DFT results

Ag2In [P-62m], Al substituting for In (site 1 of 2), 1 in 9 | GAM (remark: doubtful: the k-mesh, or the interpolation on it, may be too coarse) | DOS within ~0.4 eV of E$_{F}$: 0.292 states/eV per atom
orthorhombic BiSc$_{5}$Sb$_{3}$Te [Cmcm] | GGA-PBEsol | DOS within ~0.4 eV of E$_{F}$: 0.318 states/eV per atom | formation energy referenced to the I4/mmm phases of Sc$_{5}$Bi$_{4}$Te and Sc$_{5}$Sb$_{4}$Te: 1.434 meV/atom